{"compound": "MgAuZn₂", "space_group": "P4/mmm", "method": "r2SCAN", "formation energy per atom [eV/atom]": -0.2}